Calculated properties

thermal ALD of Mo on Mo(110) from MoHCp(CO)3, then (CH3)2NNH2, doses: 10 Pa for 2 s then 100 Pa for 10 s, with 5 s purges
functional: a mean-field microkinetic model on r2SCAN+rVV10//rev-vdW-DF2 (worse than guessing on published processes)
remark: this model missed its lab check; the model has no sink for the precursor's carbon, so any that stays limits growth; no growth of Mo, with solid C favoured; that may be false, as this functional puts deposition too far uphill
net Mo growth per cycle (100 °C): 0.00 atoms/nm²
net Mo growth per cycle (300 °C): 0.00 atoms/nm²
net Mo growth per cycle (400 °C): 0.00 atoms/nm²